{"compound": "amorphous InGaZnO4 (cooled at 270 K/ps)", "system": "O atom (bonded to 2 In and 1 Ga at 1.84 to 2.17 Å), defect-free, quenched sample 6", "method": "LAK on r2SCAN geometries", "remark": "such values missed their lab check; a learned potential made the glass", "¹⁷O quadrupole coupling C_Q (eQV_zz/h) [MHz]": 4.51}
{"compound": "amorphous In-Ga-Zn oxide (In:Ga:Zn = 4:2:3)", "system": "O atom (bonded to 2 Ga and 1 Zn; 1.88 Å from the defect) at interstitial H (charge -1; as a hydroxyl; nearest metals Zn at 2.7 Å, Ga at 2.7 Å, Zn at 2.7 Å, In at 2.8 Å and In at 3.0 Å)", "method": "r²SCAN", "remark": "such values missed their lab check; a learned potential made the glass; metals trap two of the electrons, and in HSE06 such forms are almost never as stable as charge +1; includes a lasting rearrangement of the glass", "¹⁷O quadrupole coupling C_Q (eQV_zz/h) [MHz]": 4.32, "η (EFG)": 0.25}
{"compound": "amorphous mixed oxide of indium, gallium and zinc in the atomic proportions 2:1:1", "system": "O atom (bonded to 3 In and 1 Zn; to 2 In and 1 Zn without the defect; 3.32 Å from the defect) at an O vacancy (charge +2; the missing O was bonded to 3 In and 1 Zn; nearest metals In at 2.1 Å, In at 2.4 Å, Zn at 2.5 Å, In at 2.8 Å and Zn at 3.1 Å)", "method": "HSE06 on r2SCAN geometries", "remark": "such values missed their lab check; a learned potential made the glass; includes a lasting rearrangement of the glass", "¹⁷O quadrupole coupling C_Q (eQV_zz/h) [MHz]": 4.10}
{"compound": "amorphous mixed oxide of indium, gallium and zinc in the atomic proportions 10:1:1", "system": "O atom (bonded to 2 In and 1 Ga; 3.44 Å from the defect) at an O vacancy holding two H (charge +2; as one H on metal and a hydroxyl; the missing O was bonded to 3 In; nearest metals In at 1.8 Å, In at 2.3 Å, In at 2.3 Å, In at 3.2 Å and In at 3.6 Å)", "method": "HSE06 on r2SCAN geometries", "remark": "such values missed their lab check; a learned potential made the glass", "¹⁷O quadrupole coupling C_Q (eQV_zz/h) [MHz]": 6.27}
{"compound": "amorphous mixed oxide of indium, gallium and zinc in the atomic proportions 1:2:1", "system": "O atom (bonded to 1 In and 3 Zn; 3.37 Å from the defect) at an O vacancy (charge 0; the missing O was bonded to 1 In, 1 Ga and 1 Zn; nearest metals Ga at 1.6 Å, Zn at 1.8 Å, In at 2.0 Å, Zn at 3.4 Å and Ga at 3.5 Å)", "method": "LAK on r2SCAN geometries", "remark": "such values missed their lab check; a learned potential made the glass", "¹⁷O quadrupole coupling C_Q (eQV_zz/h) [MHz]": -1.46}
{"compound": "amorphous mixed oxide of indium, gallium and zinc in the atomic proportions 3:1:2", "system": "O atom (bonded to 3 In and 1 Zn at 2.07 to 2.36 Å), quenched sample no. 5, free of defects", "method": "HSE06 on r2SCAN geometries", "remark": "such values missed their lab check; a learned potential made the glass", "¹⁷O quadrupole coupling C_Q (eQV_zz/h) [MHz]": -3.21}
{"compound": "amorphous In2O3", "system": "O atom (bonded to 3 In; 3.79 Å from the defect) at an O vacancy holding one H (charge -1; as H on metal; the missing O was bonded to 3 In; nearest metals In at 2.1 Å, In at 2.4 Å, In at 2.5 Å, In at 3.2 Å and In at 3.6 Å)", "method": "r²SCAN", "remark": "such values missed their lab check; a learned potential made the glass; it may ionize in a larger cell; metals trap two of the electrons, and in HSE06 such forms are almost never as stable as charge +1; includes a lasting rearrangement of the glass", "¹⁷O quadrupole coupling C_Q (eQV_zz/h) [MHz]": 5.43, "η (EFG)": 0.40}